Q: What does PBE+D3 give for Al₃B₃N₅P (P3m1) (at 2 GPa)?
A: The atomic volume is 9.6 A^3/atom.

Task: estimate the Stillinger-Weber (force field) result for Cd₃SSeTe (Cm) (Cm order with 57% unlike pairs).
Answer: atomic volume 28.6 A^3/atom

Q: What does PET-OMAD-S (machine-learned potential) give for CuAu-ordered Ga2AsSb (P-4m2)?
A: The atomic volume is 25.5 A^3/atom.

Task: estimate the PET-MAD-S 1.6 (machine-learned potential) result for CrWO₆ (Pmm2) (remark: doubtful: it relaxed to a cell whose proportions differ from the given one's by over 8%).
Answer: atomic volume 14.0 A^3/atom